{"compound": "low-cristobalite SiO₂(101) (single-silanol coverage: 4.9 nm⁻²)", "system": "gain peak (mostly the antisymmetric C-H stretch of CH3 bonded to N; the lower in wavenumber of 2 such) in the infrared difference spectrum (after less before, reacting groups only, field normal to the surface, 20 cm-1 line width) of the step Al-O-H* + Hf(NMe2)4 → Al-O-Hf(NMe2)3* + HNMe2 (earlier: AlMe3 monomer binds at O-H and loses Me as CH4, then H2O replaces the grafted group's Me with OH, releasing CH4 (twice)), 1.6 nm² surface cell", "method": "r2SCAN+rVV10", "remark": "such values missed their lab check in r2SCAN+rVV10; the product may have lower forms", "harmonic vibrational frequency [cm^-1]": 3001}